DFT results

[HSE] AgCo2Se4 (Fd-3m): calculated E_g = 0.00 eV